Simulation summary

We ran optB86b-vdW on TiCuSi in P6₃/mmc (remark: doubtful: it includes the strain energy of another functional's geometry) and found that its heat of formation is -0.49 eV atom⁻¹.